Computed values

We ran DFT (r2SCAN) on HfZrTiPd4As4 (space group Pm) (at 300 K) (remark: metallic, and in good metals electrons carry most of the heat; the lattice part leaves out scattering by electrons, so may be too high) and found that its lattice heat conductivity is 2.8 W m-1 K-1, its κ_lat without phonon-isotope scattering is 2.9 W m-1 K-1, its phonon thermal conductivity κph in grains of size 100 nm is 1.8 W m-1 K-1, its phononic thermal diffusivity is 1.3 mm²/s, its isochoric heat capacity Cv is 2.24 MJ/(m³ K) and its Cv-weighted anharmonic phonon linewidth as % of frequency is 1.8.
We ran DFT (r2SCAN) on Ag2Al2SeS3 (space group C2) and found that its dNN(Al–S) is 2.26 Å, its dNN(Al–Se) is 2.38 Å and its dNN(Ag–S) is 2.56 Å.